Simulation summary

LDA run on tetragonal Al5P2As3 [I-4m2, tetragonal] finished: volume per atom = 21.4 Å^3/atom
r2SCAN run on tetragonal scheelite BiVO4 [I4_1/a, tetragonal], +1% uniaxial strain along [001] finished: cell length a = 5.107 Å, lattice parameter c = 11.74 Å, ρ_calc = 7.029 g cm⁻³, avg. NN distance r_NN = 1.840 Å, smallest first-neighbour distance of bismuth = 2.425 Å, largest Bi–ligand distance in the first coordination shell = 2.491 Å; vs experimental value: unstrained BiVO4 (pucherite, Pbcn): density 6.63 g/cm³ (calculated from unit cell, X-ray); unstrained BiVO4 (tetragonal scheelite type, I41/a): a = 5.147, c = 11.722 Å
r2SCAN+SOC run on orthorhombic Ta5Ru [Cmmm, orthorhombic], +4.5% uniaxial strain along [100] finished: N(E) within ~0.2 eV of E_F = 0.741 states/eV per atom
rVV10 run on GeH3Cl [Cmc21], at 6 GPa finished: theoretical direct gap E_g,dir = 4.247 eV